[DFT (PBEsol)] BaMgAsF in P4/nmm, (100) surface, 10.9 Å film: calculated minimum direct energy gap = 1.341 eV
[hybrid DFT (HSE06)] C2KRb in Pnma, (010)-oriented surface, thickness t = 14.3 Å: calculated minimum direct energy gap = 3.605 eV
[hybrid DFT (HSE06)] CsAgSnCl6 in P312, (11-20) surface, 10.2 Å film: calculated minimum direct energy gap = 2.685 eV
[PBEsol+D3] Zn6Se5Te in P31m, (10-10) surface, 12.1 Å film: calculated minimum direct energy gap = 1.745 eV